Computed values

At the r2SCAN meta-GGA level, La4MgAg [P4/mmm] shows a formation enthalpy of -0.13 eV/atom.
At the r²SCAN+rVV10 level, C12H14Cl2N2 [Pnnm] shows a formation enthalpy of -0.13 eV/atom.
At the r2SCAN meta-GGA level, LaMn2C2 [I4/mmm] shows a formation enthalpy of -0.18 eV/atom.
At the r²SCAN+rVV10 level, Cs2GeCl5F [I4mm] shows a formation enthalpy of -1.95 eV/atom.
At the r2SCAN meta-GGA level, Eu3UO7 [P-1] shows a formation enthalpy of -3.40 eV/atom.
According to r2SCAN meta-GGA, TaRh8 [I4/mmm] has a formation enthalpy of -0.27 eV/atom.
According to r2SCAN meta-GGA, SrCaAg2 [Amm2] has a formation enthalpy of -0.29 eV/atom.
At the r²SCAN+U level, Cs2Mn(AsO4)(CO3) [P21/m] shows a formation enthalpy of -1.81 eV/atom.
At the r2SCAN meta-GGA level, Zr2Ni2P3 [C2/m] shows a formation enthalpy of -1.14 eV/atom.
According to r2SCAN meta-GGA, tetragonal Fe3B [I-4] has a formation enthalpy of -0.14 eV/atom.
At the r2SCAN meta-GGA level, Zn3Ti2O7 [Cmc21] shows a formation enthalpy of -2.42 eV/atom.
According to r2SCAN meta-GGA, K6H3ClF2 [C2/m] has a formation enthalpy of -1.46 eV/atom.
According to r2SCAN meta-GGA, MoCoP [P21/m] has a formation enthalpy of -0.54 eV/atom.
According to r²SCAN+rVV10, TlPbBiS3 [P21/m] has a formation enthalpy of -0.55 eV/atom.
According to r²SCAN+rVV10, C11H12N2O3S [P-1] has a formation enthalpy of -0.23 eV/atom.
At the r²SCAN+rVV10 level, Cs2BiGaBr6 [I4/m] shows a formation enthalpy of -1.31 eV/atom.
At the r2SCAN meta-GGA level, FeCuZn [I4mm] shows a formation enthalpy of 0.02 eV/atom.
At the r2SCAN meta-GGA level, Sc2MnGe2 [P4/mbm] shows a formation enthalpy of -0.74 eV/atom.
According to r²SCAN+rVV10, Ba2HgBiAs [Cmc21] has a formation enthalpy of -1.00 eV/atom.
According to r2SCAN meta-GGA, RbNbNiS3 [P21/m] has a formation enthalpy of -1.18 eV/atom.
At the r2SCAN meta-GGA level, Sr2Ir3ZnGe4 [P-4m2] shows a formation enthalpy of -0.54 eV/atom.
According to r2SCAN meta-GGA, SrZnPH [P4/nmm] has a formation enthalpy of -0.79 eV/atom.
According to r²SCAN+U, NaNpF6 [Fm-3m] has a formation enthalpy of -3.43 eV/atom.
According to r2SCAN meta-GGA, NaCuPdF6 [P42nm] has a formation enthalpy of -1.95 eV/atom.
According to r²SCAN+U, LaUO4 [R-3m] has a formation enthalpy of -3.76 eV/atom.
At the r2SCAN meta-GGA level, MnCo3Pt4 [Pmma] shows a formation enthalpy of -0.26 eV/atom.
At the r2SCAN meta-GGA level, Rh2ZnGa2 [P4/mbm] shows a formation enthalpy of -0.55 eV/atom.
At the r2SCAN meta-GGA level, Ti5AgAl4 [P4/mmm] shows a formation enthalpy of -0.35 eV/atom.
Measurements on SrMg2 (P63/mmc) find a formation enthalpy of -21.3 kJ/mol (Laves phase). At the r2SCAN meta-GGA level, SrMg2 Laves phase shows a formation enthalpy of -0.11 eV/atom.
At the r2SCAN meta-GGA level, Sc6AsSe5 [C2/m] shows a formation enthalpy of -1.80 eV/atom.
According to r2SCAN meta-GGA, HfPdZn [P-62m] has a formation enthalpy of -0.57 eV/atom.
According to r2SCAN meta-GGA, Zr3FeRu2 [P4/mmm] has a formation enthalpy of -0.49 eV/atom.